Within PBEsol (partly with r2SCAN force constants) + T-matrix and Boltzmann transport, a Cu_Al center in alpha-alumina (off-centre Cu configuration, q = -2, n_def = 1 × 10^20 cm^-3, phonon–electron scattering omitted, directional avg.) (remark: the same calculation in r2SCAN missed its lab check on dopants that give free carriers; the defect's scattering is probably a little low; may not be converged in the phonon mesh) is found to have a phonon thermal conductivity kph at 300 K for a Casimir length of 20 nm of 10.3 W m⁻¹ K⁻¹, a phonon thermal conductivity kph at 300 K for a Casimir length of 100 nm of 15.6 W m⁻¹ K⁻¹ and a phonon thermal conductivity kph at 300 K for a Casimir length of 1000 nm of 21.9 W m⁻¹ K⁻¹.

an As dangling bond (backed by one Al, one Ga and one In) near the interface of Al2O3 on As-terminated In0.5Ga0.5As(001) (1.1 Å into the In0.5Ga0.5As from interface 1, the upper As-terminated (001) face of In0.5Ga0.5As against Al2O3, total charge 0, reaction: among the atoms of As• + HF, a step that breaks F-H and forms As-H) was studied in r2SCAN meta-GGA (remark: one path at one site in one model; a more direct path may be much lower; not checked against measurements), where its activation barrier in the forward direction equals 0.04 eV and its reverse energy barrier equals 0.76 eV.

Pbcn-phase HfO2 with In substituting 6.25% of the cations, compensated by O vacancies at 1.56% of O sites (unstressed, disorder represented by a single Hf30In2O63 quasirandom cell) was studied in r2SCAN+rVV10, where its V/N_cation equals 36.47 Å³.

Within harmonic transition-state theory on RPBE//rev-vdW-DF2, Cl–H bond scission in adsorbed HCl on Mo(110) with a Cl precoverage of 8.0 × 10^14 cm⁻² (supercell area of 1.12 nm²) (remark: the layer rearranges into a higher form than its reference, and a lower one may exist; any barrier to entering the layer is left out; the saddle is mainly another motion than the bond's breaking) is found to have a log10(sr) at 300 °C, with sr the reactive sticking coefficient without blocking by the layer of -10.0.

Within transition-state theory on r2SCAN+rVV10, pyrrole adsorbed on clean (110) facet of W (in-plane cell area 1.13 nm², pressure of the gas 10 Pa) is found to have a log10(equilibrium coverage) of the molecularly adsorbed species at 250 °C, as a fraction of sites and with reactions neglected of 0.0.

Within transition-state theory on optB88-vdW//r2SCAN+rVV10, the reaction [C6H17NSi2]H* + Ru(EtCp)2 → [C6H17NSi2]Ru(EtCp)* + EtCpH (Ru(EtCp)2 = bis(ethylcyclopentadienyl)ruthenium) at a full inhibitor layer of hexamethyldisilazane (bound by SiMe3(NHSiMe3) → Si2C6H18N* + ½ H2; 1.9 per nm²) on bare Ru(0001) (1.57 nm² cell, gas at 10 Pa) (remark: not checked against measurements; with estimated vibrations) is found to have a log10 of the first-order rate constant for reaction of the adsorbed species, in s⁻¹, at 250 °C of -11.7.

Within r2SCAN-D4//PBE0-D3(BJ), the gas-phase reaction Ge(OtBu)4 → Ge(OH)(OtBu)3 + Me2C=CH2 (remark: not checked against measurements) is found to have a ΔH‡ (298 K), one step of 204.8 kJ/mol.

Within PW6B95-D3(BJ)//ωB97X-D3(BJ), the gas-phase reaction Hf(CH3)2Cp2 + cyclo[CH2SiH2CH2SiH2] → Hf(CH2SiH2CH2SiH2(cyclo[CHCHCHCHCH]))(CH3)2Cp (second reactant: a molecular model of a carbosilane ring of two Si; surface modeled: a low-k organosilicate) (remark: not checked against measurements) is found to have a heat of reaction ΔH at 298 K of 84.0 kJ/mol.

Within r2SCAN meta-GGA, C_Si-O_N in beta-silicon nitride (charge -1, C1 symmetry, local vibrational mode: the 2nd highest of 2, mainly a stretch of Si-C, in a phonon gap) (remark: its lab check passed, but had no case like this; may lie within the host's longitudinal optical band) is found to have a ¹²C→¹³C isotope shift of the harmonic frequency for the defect's C atom of -4.8 1/cm.

The reaction SnH3* + H* → SnH2* + H2(g) (elimination from an adsorbed fragment; the group's H leaves with the other site's H) at neighbouring atoms of two dimers in one row (Ge-SnH3 and Ge-H) on otherwise hydrogen-covered silicon (001)-(2×1) surface (2.36 nm² supercell) was studied in HSE06-D3(BJ)//r2SCAN+rVV10 (remark: not checked against measurements; the path's product lies well above the lowest), where its reaction energy to the separated products equals 1.79 eV.

Within transition-state theory on optB88-vdW//r2SCAN+rVV10, the reaction [C5H7O2]* + MoF6 → F* + [C5H7O2]MoF5* at a full inhibitor layer of acetylacetone (enol) (bound by Hacac → C5H7O2* + H*; 0.7 per nm²) on amorphous SiO2 with 4.1 OH per nm² (1.45 nm² cell, gas at 10 Pa) (remark: not checked against measurements; an unconfirmed saddle; one patch of a glass that a learned potential made; the slab has a lower form; with estimated vibrations) is found to have a log10 of the first-order rate constant for reaction of the adsorbed species, in s⁻¹, at 400 °C of 3.8.

The band of the Si-H stretch of SiH3 bonded to Ge (2 modes per cell) at the reacting site after the step SiH4(g) → SiH3* + H* (at two bonded surface atoms (bare Ge and bare Ge)) on otherwise H-covered Si(110) (1.3 nm² cell) was studied in DFT (PBEsol) (remark: not checked against measurements; the product may have lower forms), where its infrared intensity per cell for polarization perpendicular to the surface equals 28 km/mol.

An O atom (bonded to 2 In and 1 Zn; 2.72 Å from the defect) at interstitial H (charge -1; as H on metal; nearest metals Zn at 1.7 Å, Ga at 1.9 Å, In at 3.0 Å, In at 3.3 Å and Zn at 3.4 Å) in amorphous InGaZnO4 (a-InGaZnO4) was studied in r2SCAN meta-GGA (remark: such values missed their lab check; a learned potential made the glass; usually not the lowest form at this charge), where its NQCC C_Q for ¹⁷O equals 4.54 MHz and its electric field gradient asymmetry parameter equals 0.55.

wurtzite-structure Al0.75Sc0.25N with 12.5% of its cation sites occupied by Gd (fully relaxed, single Al30Sc12Gd6N48 SQS, single domain) was studied in HSE06 hybrid DFT (remark: the same calculation in r2SCAN+rVV10 missed its lab check), where its d33 equals 21.9 pm/V, its d31 equals -8.4 pm/V, its d15 equals -3.1 pm/V and its effective piezoelectric coefficient d33,f of a clamped film along c equals 11.86 pm/V.

The bound S–vacancy pair, with the vacancy on the N site, in titanium nitride (space group Fm-3m, cubic) (S adjacent to 6 Ti) was studied in PBEsol on rescaled r2SCAN geometries (remark: not checked against measurements; the small cell strains the interstitial, raising its energy), where its interstitial S–vacancy binding energy without zero-point correction (positive = attractive) equals 6.79 eV and its trapping energy of interstitial sulfur at the vacancy (positive if trapping is favourable, including r2SCAN zero-point energy) equals 6.79 eV.

Within r2SCAN + T-matrix and Boltzmann transport, a Fe_i center in zinc blende gallium arsenide (q = +1, 2S = 3, no scattering by free electrons or holes) (remark: this method missed its lab check on dopants that give free carriers; the defect's scattering is probably a little low; leaves out scattering by the defect's spin or reorientation) is found to have a concentration of defects at which the phonon thermal conductivity at 300 K falls by 10% of 5.8e+18 cm^-3 and a concentration of defects at which the phonon thermal conductivity at 300 K falls by 50% of 1.3e+20 cm^-3.